[HSE06-D3(BJ)//r2SCAN+rVV10] a-SiO₂ with a surface OH coverage of 4.1 per nm², tetrakis(dimethylamido)hafnium adsorbed on a full inhibitor layer of benzotriazole (bound by benzotriazole + OH* → C6H4N3* + H2O; 2.1 per nm²), 1.45 nm² cell (remark: not checked against measurements; one patch of a glass that a learned potential made; the slab has a lower form): non-dissociative adsorption energy (negative if bound) = -0.95 eV